[r²SCAN] YSc4GaN6 (P2/m), +4.5% uniaxial strain along [100], other dimensions held: hole eff. mass (directional harmonic avg.) = 0.411 mₑ, strain energy per atom = 24.87 meV per atom, uniaxial stress (+ tensile, − compressive) = 14.98 GPa
[vdW-DF2] SnClI (No. 62): hole eff. mass (directional harmonic avg.) = 0.998 mₑ, polycrystalline shear modulus in the Voigt-Reuss-Hill approximation = 6.25 GPa, VRH Young's modulus = 15.98 GPa, isotropic Poisson ratio (VRH) = 0.279
[GFN1-xTB (tight binding)] TiSi4C5 (No. 160): hole eff. mass (directional harmonic avg.) = 1.300 mₑ
[r²SCAN] Na2LiSbSe4 (No. 82): hole eff. mass (directional harmonic avg.) = 1.305 mₑ, optical transition energy (median) = 5.243 eV
[rVV10] C7H10NO5P (No. 2), at p = 2 GPa: hole eff. mass (directional harmonic avg.) = 2.084 mₑ
[r²SCAN] gold zinc oxide Au2ZnO4 (No. 88): hole eff. mass (directional harmonic avg.) = 0.831 mₑ
[HSE06+D3(BJ)] C6H12Se2 (No. 2) (remark: doubtful): hole eff. mass (directional harmonic avg.) = 4.632 mₑ
[r²SCAN] Ag2GeS3 (No. 9), biaxially strained by +3% in the (001) plane, cell otherwise fixed (remark: doubtful): hole eff. mass (directional harmonic avg.) = 0.590 mₑ
[LDA] CdZrSi2O7 (No. 5): hole eff. mass (directional harmonic avg.) = 2.671 mₑ
[r²SCAN] Al2B4N3As3 (No. 38): hole eff. mass (directional harmonic avg.) = 0.417 mₑ
[PBEsol] tin manganese fluoride SnMn2F6 (No. 162) (remark: doubtful): hole eff. mass (directional harmonic avg.) = 3.070 mₑ
[HSE06] copper cobalt tin sulfide Cu4CoSn2S7 (No. 5) (remark: not the ground state): hole eff. mass (directional harmonic avg.) = 0.378 mₑ, max. atomic spin moment m_s = 2.555 μ_B
[PBEsol] Rb4O8ICl3 (No. 44), +2% [010] uniaxial strain: hole eff. mass (directional harmonic avg.) = 1.723 mₑ, strain energy per atom = 0.470 meV per atom, uniaxial stress (+ tensile, − compressive) = 0.515 GPa
[PBEsol] Al6BP7 (No. 160): hole eff. mass (directional harmonic avg.) = 0.352 mₑ
[HSE06] monoclinic gadolinium niobate, -2% [010] uniaxial strain: hole eff. mass (directional harmonic avg.) = 1.584 mₑ, max. atomic spin moment m_s = 6.940 μ_B
[LAK] In2Al5Sb6As (No. 160) (remark: doubtful: the gap is so narrow that the bands may be inverted): hole eff. mass (directional harmonic avg.) = 0.177 mₑ
[r²SCAN] SrHgS2O8 (No. 148) (remark: doubtful): hole eff. mass (directional harmonic avg.) = 2.534 mₑ
[r²SCAN] calcium fluoride (No. 62): hole eff. mass (directional harmonic avg.) = 2.263 mₑ, polycrystalline shear modulus in the Voigt-Reuss-Hill approximation = 36.32 GPa, VRH Young's modulus = 95.72 GPa, isotropic Poisson ratio (VRH) = 0.318, polycrystalline P-wave velocity = 6.231 km/s, transverse wave speed c_T in a polycrystalline solid = 3.220 km/s; vs measured: CaF2 (Fm-3m): Young's modulus = 110 GPa (295.5 K, Hill average of single-crystal constants), Poisson's ratio = 0.283 (polycrystal, 298 K, Hill average computed from single-crystal elastic constants); CaF2 (fluorite, Fm-3m): shear modulus = 42.4 GPa (298 K), longitudinal speed of sound = 6.667 km/s (298 K, Hill average of single-crystal constants, pulse ultrasonic), transverse speed of sound = 3.62 km/s (isotropic polycrystal average)
[WC] sodium lanthanum indium selenide Na2LaInSe4 (No. 10): hole eff. mass (directional harmonic avg.) = 0.299 mₑ
[LDA] 1T-hafnium disulphide (No. 164), -1% [0001] uniaxial strain: hole eff. mass (directional harmonic avg.) = 0.763 mₑ
[r²SCAN] scandium sesquisulfide (No. 70), +1.6% [001] uniaxial strain, lateral dimensions fixed: hole eff. mass (directional harmonic avg.) = 0.541 mₑ, strain energy per atom = 2.158 meV per atom, uniaxial stress (+ tensile, − compressive) = 1.989 GPa
[r2SCAN+D3(BJ)] Sr2TeI2 (No. 164): hole eff. mass (directional harmonic avg.) = 0.694 mₑ, optical transition energy (median) = 6.521 eV
[rVV10] C6Al2Cl10N2S4 (No. 2), at p = 2 GPa: hole eff. mass (directional harmonic avg.) = 2.853 mₑ
[r²SCAN] barium lanthanum tantalum oxide Ba2LaTaO6 (No. 12) (remark: doubtful): hole eff. mass (directional harmonic avg.) = 1.662 mₑ
[r²SCAN] Sc6WO12 (R-3), +1.2% biaxial strain in the (0001) plane (remark: doubtful): hole eff. mass (directional harmonic avg.) = 1.092 mₑ
[PBEsol] cesium sodium zinc sulfide CsNaZnS2 (No. 15): hole eff. mass (directional harmonic avg.) = 0.784 mₑ
[HISS] Kr (Fm-3m) (remark: doubtful): hole eff. mass (directional harmonic avg.) = 2.667 mₑ
[rev-vdW-DF2] lead cadmium selenide Pb3CdSe4 (No. 38): hole eff. mass (directional harmonic avg.) = 0.186 mₑ
[GLLB-SC] Nb2O5 (P-1): hole eff. mass (directional harmonic avg.) = 1.119 mₑ
[PBEsol] Mg3TeSe2 (No. 71), under biaxial strain of +1% in the (010) plane: hole eff. mass (directional harmonic avg.) = 0.477 mₑ, strain energy per atom = 1.665 meV per atom, mean in-plane normal stress in the tension-positive convention = 1.219 GPa
[r2SCAN+D3(BJ)] C16H11BrO (No. 14): hole eff. mass (directional harmonic avg.) = 4.615 mₑ
[PBEsol] NaGaCl3Br (No. 9): hole eff. mass (directional harmonic avg.) = 1.763 mₑ, configurational energy (P1 ordering taken as zero) = -2.061 meV per atom